Simulation summary

We ran r2SCAN on tetragonal RhTi₂ (I4/mcm) and found that its maximum local magnetic moment is 0.81 μB, its net magnetization is 0.00 T, its magnitude of the spin polarization at the Fermi level is 0.0 % and its energy gain of the FM state over the most stable alternative spin configuration is -57 meV per magnetic atom.